When Rb2CoFeS4 (Fddd) (at 300 K) is calculated with r²SCAN+rVV10 (remark: These force constants put the top of the spectrum at 394 cm⁻¹, where frozen waves give 440, so the fit is doubtful), the cutoff frequency for 50% of the phonon heat transport is 46 cm-1 and the cutoff frequency for 90% of the phonon heat transport is 185 cm-1.
When Cr1 Eu1 O6 Te1 (#163) (at 600 K) is calculated with r2SCAN, the cutoff frequency for 50% of the phonon heat transport is 68 cm-1 and the cutoff frequency for 90% of the phonon heat transport is 239 cm-1.
We ran r2SCAN on As4 Hf2 Ni2 Pd2 Ti1 (#6) (at 600 K) and found that its cutoff frequency for 50% of the phonon heat transport is 44 cm-1 and its cutoff frequency for 90% of the phonon heat transport is 87 cm-1.
When CaLaAlO4 (I4mm) (at 300 K) is calculated with r2SCAN, the cutoff frequency for 50% of the phonon heat transport is 83 cm-1 and the cutoff frequency for 90% of the phonon heat transport is 436 cm-1.
When La2ZnO4 (Pnma) (at 300 K) is calculated with r2SCAN, the cutoff frequency for 50% of the phonon heat transport is 40 cm-1 and the cutoff frequency for 90% of the phonon heat transport is 121 cm-1.
We ran r2SCAN on Ag1 Ge1 S7 Y3 (#173) (at 300 K) and found that its cutoff frequency for 50% of the phonon heat transport is 47 cm-1 and its cutoff frequency for 90% of the phonon heat transport is 95 cm-1.
When Ca1 Fe2 O12 Si4 (#5) (at 300 K) is calculated with r²SCAN+U, the cutoff frequency for 50% of the phonon heat transport is 78 cm-1 and the cutoff frequency for 90% of the phonon heat transport is 240 cm-1.
We ran r2SCAN on YPdAs (Pnma) (at 300 K) and found that its cutoff frequency for 50% of the phonon heat transport is 43 cm-1 and its cutoff frequency for 90% of the phonon heat transport is 136 cm-1.
We ran r²SCAN+rVV10 on Ga2 Mg1 Te4 (#166) (at 300 K) and found that its cutoff frequency for 50% of the phonon heat transport is 39 cm-1 and its cutoff frequency for 90% of the phonon heat transport is 76 cm-1.
We ran r2SCAN on Au1 Na2 O2 Rb1 (#58) (at 300 K) and found that its cutoff frequency for 50% of the phonon heat transport is 37 cm-1 and its cutoff frequency for 90% of the phonon heat transport is 188 cm-1.
When Ca2 Mg1 P2 (#36) (at 600 K) is calculated with r2SCAN, the cutoff frequency for 50% of the phonon heat transport is 65 cm-1 and the cutoff frequency for 90% of the phonon heat transport is 194 cm-1.
When Cd1 Mg2 S3 (#43) (at 300 K) is calculated with r2SCAN, the cutoff frequency for 50% of the phonon heat transport is 32 cm-1 and the cutoff frequency for 90% of the phonon heat transport is 123 cm-1.
We ran r²SCAN+U+rVV10 on molybdenum(III) iodide (#193) (at 600 K) and found that its cutoff frequency for 50% of the phonon heat transport is 28 cm-1 and its cutoff frequency for 90% of the phonon heat transport is 113 cm-1.
We ran r²SCAN+rVV10 on barium aluminum sulfide (#97) (at 300 K) and found that its cutoff frequency for 50% of the phonon heat transport is 83 cm-1 and its cutoff frequency for 90% of the phonon heat transport is 258 cm-1.
We ran r2SCAN on O5 Si1 Zn2 (#44) (at 600 K) and found that its cutoff frequency for 50% of the phonon heat transport is 43 cm-1 and its cutoff frequency for 90% of the phonon heat transport is 115 cm-1.
When SrAlTaO5 (C2/c) (at 300 K) is calculated with r2SCAN, the cutoff frequency for 50% of the phonon heat transport is 59 cm-1 and the cutoff frequency for 90% of the phonon heat transport is 319 cm-1.